DFT results

Mg2CdZn2O5 in I-4m2, Y_Mg center, substituted fraction x = 1/10
functional: PET-OMat-S (machine-learned potential)
ΔE_sub: -1.72 eV

FeNb2S6 in C2/m
functional: DFT (r2SCAN)
density of states within about 0.2 eV of the Fermi energy: 0.187 states/eV per atom
spin polarisation in the vicinity of the Fermi level: -16.84 %
highest spin moment of any atom: 2.514 Bohr magnetons

IrSn2 in Fm-3m
functional: r2SCAN+rVV10
density of states within about 0.4 eV of the Fermi energy: 0.401 states/eV per atom

CaGa2SnO6 in R-3
functional: DFT (PBEsol)
V/N: 12.9 A^3/atom

LiAuS2 in C2/m, (100) surface, 16.8 Å film
functional: BLYP
remark: doubtful: it includes the strain energy of another functional's geometry
surface energy γ: 0.03 J/m^2

Ca5NbN4F2 in Amm2, neutral F vacancy, 36-atom cell, from the pure elements
functional: DFT (LDA)
remark: doubtful: it includes the strain energy of another functional's geometry
E_form: 5.91 eV

Hf4GeC2Bi in P-6m2, Sb_Ge center, substituted fraction x = 1/4
functional: hybrid DFT (HSE06)
density of states within about 0.4 eV of the Fermi energy: 0.352 states/eV per atom

Ta2Nb4Si5 in C2/c, neutral Nb-on-Ta antisite, 44-atom cell, from the pure elements
functional: hybrid DFT (HSE06)
remark: doubtful: it includes the strain energy of another functional's geometry
E_form: -0.20 eV

HfTa2Mn3 in P4/mmm
functional: r2SCAN+rVV10
density of states within about 0.2 eV of the Fermi energy: 0.537 states/eV per atom
spin polarisation in the vicinity of the Fermi level: -48.45 %
highest spin moment of any atom: 0.286 Bohr magnetons

Pd3Ni2 in C2/c, neutral Pd vacancy (next to 6 Ni and 6 Pd), 30-atom cell
functional: DFT (PBEsol)
mean outward relaxation of the nearest neighbours around the defect: -0.055 Å
largest host-atom relaxation distance: 0.138 Å

La2Nb25C27 in R-3m, distant dopant pair
functional: hybrid DFT (HSE06)
remark: doubtful: it includes the strain energy of another functional's geometry
pair interaction energy (negative = attractive): -0.302 eV

rock-salt titanium carbide in Fm-3m, S_C center, substituted fraction x = 1/27
functional: hybrid DFT (HSE06)
ΔE_sub: -0.37 eV